Simulation summary

intermetallic Ba2SrAg [Pnma, No. 62] | r²SCAN+SOC (remark: doubtful: it includes the strain energy of another functional's geometry) | E_f: -0.13 eV atom⁻¹
intermetallic Ca3PdAg2 [P4/mmm, No. 123], neutral calcium vacancy (14-fold site), 24 atoms per supercell | r2SCAN meta-GGA (remark: doubtful) | density of states N(E) averaged over approximately EF ± 0.4 eV: 0.475 states/eV per atom